crystal, case, theory, remark, result
"bare buckled-dimer Si(100), p(2×2) cell, following bromine adsorption to 1.7 × 10¹⁴ cm⁻²", "reaction Br(g) → Br(surface), 1.18 nm² slab cell", RPBE//r2SCAN+rVV10, r2SCAN+rVV10 missed its lab check on metals, average reaction energy from zero to this coverage -3.11 eV
"α-quartz SiO₂(0001) with 9.7 geminal silanols per nm², following F-for-OH substitution at 0.7 per nm²", "reaction OH(surface) + HF(g) → F(surface) + H2O(g), 1.44 nm² slab cell", RPBE//r2SCAN+rVV10, not checked against measurements, average reaction energy from zero to this coverage -0.20 eV
"rearranged form of amorphous Al2O3 with F, after replacing 2.7 O per nm² by 2 F each", "reaction O(surface) + F2(g) → 2 F(surface) + 1/2 O2(g), 1.11 nm² cell", RPBE//r2SCAN+rVV10, not checked against measurements; one patch of a glass that a learned potential made, average reaction energy from zero to this coverage -4.22 eV
"initially bare NiSi(010), in the setting Pnma, whose b is the shortest axis, after adsorbing 7.1 Cl per nm²", "reaction Cl(g) → Cl(surface), 1.13 nm² cell", r2SCAN+rVV10, "not checked against measurements; a rebuilt layer, which a real surface needn't reach; the starting surface has a lower form", average reaction energy from zero to this coverage -3.54 eV
"Si₀.₅Ge₀.₅(100)-(2×1), one Cl on each dimer atom, with 3.3 Cl nm⁻² subsequently substituted by F", "reaction Cl(surface) + 1/2 F2(g) → F(surface) + 1/2 Cl2(g), 1.23 nm² slab cell", rev-vdW-DF2//r2SCAN+rVV10, r2SCAN+rVV10 missed its lab check on metals; one random arrangement of the alloy, average reaction energy from zero to this coverage -1.98 eV
"hydroxylated β-Ga2O3(010), with 5.8 terminal OH and 5.8 bridging OH per nm², after replacing 2.9 OH per nm² by Br", "reaction OH(surface) + 1/2 Br2(g) → Br(surface) + 1/2 O2(g) + 1/2 H2(g), 1.37 nm² cell", r2SCAN+rVV10, not checked against measurements, average reaction energy from zero to this coverage 1.28 eV
clean Ir(111) surface after uptake of 5.2 Br atoms/nm², "reaction HBr(g) → Br(surface) + 1/2 H2(g), 0.76 nm² slab cell", rev-vdW-DF2//r2SCAN+rVV10, r2SCAN+rVV10 missed its lab check, average reaction energy from zero to this coverage -1.26 eV
"OH-covered bixbyite-type Y₂O₃(111) with 3.1 nm⁻² bridge-bonded OH, after one-for-one Cl-for-OH exchange of 2.1 OH nm⁻²", "reaction OH(surface) + 1/2 Cl2(g) → Cl(surface) + 1/2 O2(g) + 1/2 H2(g), 1.94 nm² slab cell", r2SCAN+rVV10, not checked against measurements, average reaction energy from zero to this coverage 0.60 eV
"InP (110) surface, bare before adsorption, with 16.3 × 10¹⁴ Cl atoms/cm² adsorbed", "reaction Cl(g) → Cl(surface), 1.47 nm² slab cell", rev-vdW-DF2//r2SCAN+rVV10, "r2SCAN+rVV10 missed its lab check on metals; a rebuilt layer, which a real surface needn't reach", average reaction energy from zero to this coverage -2.87 eV
monolayer MoS₂ with 11.5 F per nm² adsorbed, "reaction HF(g) → F(surface) + 1/2 H2(g), 1.40 nm² slab cell", r2SCAN+rVV10, "not checked against measurements; a rebuilt layer, which a real surface needn't reach; its electronic state is in doubt", average reaction energy from zero to this coverage 0.78 eV
"initially bare amorphous InGaZnO4, after adsorbing 6.9 H per nm²", "reaction H(g) → H(surface), 1.16 nm² cell", HSE06//r2SCAN+rVV10, "not checked against measurements; a rebuilt layer, which a real surface needn't reach; one patch of a glass that a learned potential made", average reaction energy from zero to this coverage -2.79 eV
"AlN(0001) with 75% of the surface Al atoms terminated by NH₂ and 25% by NH₃, after replacement of 1.0 NH₂/nm² with Cl", "reaction NH2(surface) + 1/2 Cl2(g) → Cl(surface) + 1/2 N2(g) + H2(g), 1.00 nm² slab cell", r2SCAN+rVV10, not checked against measurements; the polar slab has an unscreened field, average reaction energy from zero to this coverage -1.10 eV
"initially bare Mo(100), after adsorbing 10.1 S per nm²", "reaction S(g) → S(surface), 0.79 nm² cell", RPBE//r2SCAN+rVV10, r2SCAN+rVV10 missed its lab check; r2SCAN+rVV10's magnetism here may be an artefact, average reaction energy from zero to this coverage -5.31 eV
initially clean β-Si₃N₄(101̄0) surface with 2 N replaced by 3 O at each of 3.0 sites per nm², "reaction 2 N(surface) + 3/2 O2(g) → 3 O(surface) + N2(g), 1.32 nm² slab cell", r2SCAN+rVV10, "not checked against measurements; a rebuilt layer, which a real surface needn't reach; this coverage is unstable against its neighbours, or a lower structure was missed", average reaction energy from zero to this coverage -11.86 eV
"F-substituted anatase TiO₂(101), with 2.6 O/nm² of the initially bare surface replaced by 2 F per O", "reaction O(surface) + 2 HF(g) → 2 F(surface) + H2O(g), 1.16 nm² slab cell", HSE06//r2SCAN+rVV10, not checked against measurements, average reaction energy from zero to this coverage -1.33 eV; average ΔE of reaction over the coverage range from 1.7 per nm² to the present coverage -1.29 eV
HF/GaAs(110) (0.7 molecules nm⁻² adsorbed on the clean surface), "reaction HF(g) → HF(surface, split or whole), 1.35 nm² slab cell", r2SCAN+rVV10, this method missed its lab check on metals, average reaction energy from zero to this coverage -0.96 eV
"bare buckled-dimer Ge(100), p(2×2) cell, following nitrogen adsorption to 6.3 × 10¹⁴ cm⁻²", "reaction 1/2 N2(g) → N(surface), 1.28 nm² slab cell", r2SCAN+rVV10, "this method missed its lab check on metals; a rebuilt layer, which a real surface needn't reach", average reaction energy from zero to this coverage 0.11 eV; average ΔE of reaction over the coverage range from 3.1 per nm² to the present coverage 0.12 eV
initially bare wurtzite ZnO(101̄0) with 4.5 × 10¹⁴ O cm⁻² each replaced by 2 F, "reaction O(surface) + 2 HF(g) → 2 F(surface) + H2O(g), 1.34 nm² slab cell", rev-vdW-DF2//r2SCAN+rVV10, not checked against measurements, average reaction energy from zero to this coverage -1.34 eV; average ΔE of reaction over the coverage range from 3.0 per nm² to the present coverage -1.10 eV
"initially bare Al(110), after adsorbing 1.1 F per nm²", "reaction HF(g) → F(surface) + 1/2 H2(g), 0.90 nm² cell", r2SCAN+rVV10, this method missed its lab check, average reaction energy from zero to this coverage -1.75 eV
"initially bare monoclinic ZrO2(-111), after adsorbing 6.8 HCl per nm²", "reaction HCl(g) → HCl(surface, split or whole), 1.33 nm² cell", r2SCAN+rVV10, "not checked against measurements; a rebuilt layer, which a real surface needn't reach", average reaction energy from zero to this coverage -1.51 eV; average ΔE of reaction over the coverage range from 5.3 per nm² to the present coverage -0.79 eV
clean Cu(111) surface after uptake of 9.1 S atoms/nm², "reaction 1/2 S2(g) → S(surface), 0.66 nm² slab cell", r2SCAN+rVV10, "this method missed its lab check; a rebuilt layer, which a real surface needn't reach", average reaction energy from zero to this coverage -1.85 eV; average ΔE of reaction over the coverage range from 6.1 per nm² to the present coverage -1.17 eV
clean Ru(0001) surface after uptake of 7.9 H atoms/nm², "reaction 1/2 H2(g) → H(surface), 0.76 nm² slab cell", RPBE//r2SCAN+rVV10, r2SCAN+rVV10 missed its lab check, average reaction energy from zero to this coverage -0.43 eV; average ΔE of reaction over the coverage range from 5.3 per nm² to the present coverage -0.40 eV
"(1̄11) surface of monoclinic HfO₂, bare at first, after ligand exchange of 1.5 O per nm² at a ratio of 2 F per O", "reaction O(surface) + F2(g) → 2 F(surface) + 1/2 O2(g), 1.31 nm² slab cell", rev-vdW-DF2//r2SCAN+rVV10, not checked against measurements, average reaction energy from zero to this coverage -5.31 eV
"initially bare bixbyite In2O3(111), after adsorbing 5.1 HCl per nm²", "reaction HCl(g) → HCl(surface, split or whole), 1.78 nm² cell", rev-vdW-DF2//r2SCAN+rVV10, "not checked against measurements; a rebuilt layer, which a real surface needn't reach", average reaction energy from zero to this coverage -1.55 eV; average ΔE of reaction over the coverage range from 3.4 per nm² to the present coverage -1.09 eV
"4H-SiC(0001), with one H on each top Si atom, after adsorbing 8.1 H per nm²", "reaction 1/2 H2(g) → H(surface), 0.98 nm² cell", HSE06//r2SCAN+rVV10, "r2SCAN+rVV10 missed its lab check on metals; a rebuilt layer, which a real surface needn't reach; on the hexagonally stacked one of this polytype's two terraces", average reaction energy from zero to this coverage 0.13 eV; average ΔE of reaction over the coverage range from 6.1 per nm² to the present coverage -0.04 eV
"initially bare α-MoO3(010), after replacing 10.8 O per nm² by 2 F each", "reaction O(surface) + F2(g) → 2 F(surface) + 1/2 O2(g), 1.29 nm² cell", HSE06//r2SCAN+rVV10, "not checked against measurements; a rebuilt layer, which a real surface needn't reach; the slab may be too thin", average reaction energy from zero to this coverage -3.59 eV
clean Ag(111) surface after uptake of 20.8 Cl atoms/nm², "reaction HCl(g) → Cl(surface) + 1/2 H2(g), 0.86 nm² slab cell", RPBE//r2SCAN+rVV10, "r2SCAN+rVV10 missed its lab check; a rebuilt layer, which a real surface needn't reach", average reaction energy from zero to this coverage 0.10 eV
HCl/GaN(101̄0) (3.0 molecules nm⁻² adsorbed on the clean surface), "reaction HCl(g) → HCl(surface, split or whole), 0.99 nm² slab cell", RPA@PBEsol//r2SCAN+rVV10, not checked against measurements, average reaction energy from zero to this coverage -3.02 eV
"SnO₂(110) (rutile, fluorinated, 4.7 terminal + 4.7 bridging F per nm²) after 1:2 replacement of O by F at 0.8 O sites per nm²", "reaction O(surface) + 2 HF(g) → 2 F(surface) + H2O(g), 1.29 nm² slab cell", HSE06//r2SCAN+rVV10, "not checked against measurements; a rebuilt layer, which a real surface needn't reach; sensitive to the slab's thickness", average reaction energy from zero to this coverage 0.19 eV